Calculated properties

With SevenNet-l3i5 (machine-learned potential), we obtain for RuOsTi$_{2}$Hf$_{4}$ in P4/mmm a Hf$_{2}$TiRu–Hf$_{2}$TiOs mixing energy (P4/mmm endmembers as reference) of -1.825 meV atom⁻¹.
Calculations on Hf8Ti4Os3Ru in I4/mmm with r²SCAN (remark: doubtful: the cell and its end members may not have kept one structure) yield a Hf$_{2}$TiRu–Hf$_{2}$TiOs mixing energy (P4/mmm endmembers as reference) of -0.815 meV atom⁻¹.